DFT results

r2SCAN gives a (1 1 0) slab of Ta<sub>5</sub>Nb<sub>4</sub>Pt in P4/mmm (thickness t = 9.3 Å) a workfunction of 4.64 eV.